Simulation summary

r²SCAN run on Ba3SiI2 in Fddd, (010) surface, 6.9 Å film finished: valence band maximum below the vacuum level = 2.54 eV
r²SCAN run on scandium oxyiodide, bromine atom occupying an iodine lattice site (2-fold site) in a sheet, 12.5% Br substitution (remark: doubtful) finished: valence band maximum below the vacuum level = 6.09 eV
optB88-vdW run on Hg2ZnS3 in Cmc21, (010) surface plane, 3.5-Å-thick slab finished: valence band maximum below the vacuum level = 5.79 eV
r2SCAN+D3(BJ)-ATM run on Ca2CdI6 in C2/m, free-standing 2D crystal, 1 layer thick finished: valence band maximum below the vacuum level = 6.91 eV
HISS run on ZrS2I2 in P-1, free-standing 2D crystal, 2-layer finished: valence band maximum below the vacuum level = 6.95 eV
r2SCAN+D4 run on Ca2BN2F in Pnma, (001) surface plane, 14.9-Å-thick slab finished: valence band maximum below the vacuum level = 4.66 eV
PBEsol run on Ga2BP3 in Cm, (010) surface plane, 10.9-Å-thick slab finished: valence band maximum below the vacuum level = 5.16 eV
PBEsol run on Pb4CdS5 in I4/m, (001) surface plane, 8.8-Å-thick slab finished: valence band maximum below the vacuum level = 4.65 eV
vdW-DF3-opt1 run on CsZnAs in P-6m2, (11-20) surface, 10.6 Å film finished: valence band maximum below the vacuum level = 3.37 eV
vdW-DF-C09 run on Zr2Se3Te in C2/m, sheet, 1 layer finished: valence band maximum below the vacuum level = 5.19 eV
OFR2 run on Sr2PdO4 in Pbam, (010) surface, 14.6 Å film finished: valence band maximum below the vacuum level = 3.53 eV
PBEsol run on LiBaP in P63/mmc, (11-20) surface plane, 4.5-Å-thick slab finished: valence band maximum below the vacuum level = 2.00 eV
PBEsol run on MgZn2P2 in P-3m1, (11-20) surface plane, 7.8-Å-thick slab finished: valence band maximum below the vacuum level = 4.64 eV
r²SCAN run on ordered In0.5Al0.5Sb in R3m, (11-20) surface plane, 9.0-Å-thick slab finished: valence band maximum below the vacuum level = 4.98 eV
HSE06 run on CaHgBr2 in R-3m, (11-20) surface plane, 18.7-Å-thick slab (remark: doubtful: the result may owe much to the strain of another method's geometry) finished: valence band maximum below the vacuum level = 4.37 eV
LDA run on ScI3 in R-3, sheet, 2 layers finished: valence band maximum below the vacuum level = 6.48 eV
HSE06 run on NaLi2CrO4 in I-42m, (100) surface plane, 10.0-Å-thick slab finished: valence band maximum below the vacuum level = 6.35 eV
r2SCAN+D3(BJ) run on LuBiO2 in R-3m, (11-20) surface, 6.8 Å film finished: valence band maximum below the vacuum level = 2.81 eV
HSE06 run on HfTi2SiC4 in P3m1, (11-20) surface, 6.7 Å film finished: valence band maximum below the vacuum level = 4.31 eV
HSE06 run on LiSnAs in R-3m, (10-11) surface, 10.8 Å film finished: valence band maximum below the vacuum level = 3.97 eV
LDA run on lead sesquioxide in R-3, (11-20) surface plane, 5.8-Å-thick slab finished: valence band maximum below the vacuum level = 5.98 eV
r²SCAN run on Pb4SnSe4Te in R-3m, (11-20) surface plane, 8.7-Å-thick slab finished: valence band maximum below the vacuum level = 4.66 eV
HSE06 run on Cr2TeO6, film, in (001) orientation,, thickness ≈ 9 Å, S substituted for the outermost O finished: valence band maximum below the vacuum level = 6.32 eV
HSE06 run on WMo3Se4Te4, neutral tellurium monovacancy (site 2 of 4) in a sheet, supercell size: 72 atoms (remark: doubtful) finished: valence band maximum below the vacuum level = 5.85 eV